Simulation summary

At the HSE06 level, a C_O center in ZnO (net charge +4, off-centre C in the optimised geometry, akin to an interstitial with an adjacent vacancy) (remark: from a small supercell, whose images affect the defect strongly; rough, as an atom is too loosely held to be harmonic; the force constants are rough) shows a minimum principal value of the onsite force-constant tensor Φ_ii of the carbon atom of 1.7 eV/Å², an intermediate principal on-site spring constant k_mid of carbon of 3.2 eV/Å² and a C self-force constant along the stiffest principal axis of 115 eV/Å².